DFT results

When CaGeSr (F$\bar{4}$3m) is calculated with PET-OMat-S+D3(BJ) (machine-learned potential), the shear modulus (Hill average) is 19.84 GPa, the Young's modulus (Hill average) is 49.26 GPa, the elastic constant C11 is 71.49 GPa, the elastic constant C12 is 11.88 GPa, the elastic constant C44 is 15.02 GPa and the Poisson's ratio (Hill average) is 0.241. When a Si atom occupying a Ge lattice site (Si$_{Ge}$) in Ca$_3$Ge$_4$Ru$_4$ (I$\bar{4}$3m) (1 in 12) is calculated with DFT (PBEsol), the density of states within about 0.4 eV of the Fermi level is 0.532 states/eV per atom. When AgFSrTe (P4/nmm) is calculated with r2SCAN+SOC, the calculated smallest direct gap is 1.657 eV. We ran DFT (PBEsol) on AgAl$_5$Ti$_4$ (110) (P4/mmm) (8.0 Å film) and found that its work function is 4.22 eV. We ran rVV10 on a two-dimensional structure of zirconium disulfide (R$\bar{3}$m) (3 layers) and found that its hole mass (harmonic mean over directions) is 0.282 m_e. When AgBaBiSr (110) (F$\bar{4}$3m) (8.6 Å film) is calculated with r2SCAN+SOC, the electron affinity is 2.76 eV. When neutral antisite Se on the Hg sublattice (Se$_{Hg}$) in Hg$_2$S$_4$SeZn$_3$ (I$\bar{4}$m2) (30-atom cell, from the pure elements) is calculated with r2SCAN meta-GGA, the formation energy is 2.09 eV. We ran PET-MAD-S 1.6 (machine-learned potential) on K$_2$PdS$_2$ (Cmc2$_1$) (remark: without LO-TO splitting) and found that its highest zone-center phonon frequency is 333 cm⁻¹. We ran optB86b-vdW on a Ga atom occupying a Cu lattice site (Ga$_{Cu}$) in CaCu$_3$Ir$_4$O$_{12}$ (Im$\bar{3}$) (1 in 6) and found that its density of states within about 0.4 eV of the Fermi level is 0.580 states/eV per atom. When neutral antisite La on the In sublattice (La$_{In}$) in InLaRh (P31m) (27-atom cell) is calculated with mTASK, the density of states within about 0.4 eV of the Fermi level is 0.616 states/eV per atom. We ran r2SCAN meta-GGA on InRu$_4$Sc$_5$ (110) (P4/mmm) (4.5 Å film) (remark: doubtful) and found that its density of states within about 0.2 eV of the Fermi level is 0.711 states/eV per atom. We ran MS-B86bl on AuCu$_4$Pd$_2$ (Cmcm) (remark: doubtful: it includes the strain energy of another functional's geometry) and found that its energy of mixing from Au3Cu4 and Pd3Cu4 in the I4/mmm structure is -29.32 meV/atom.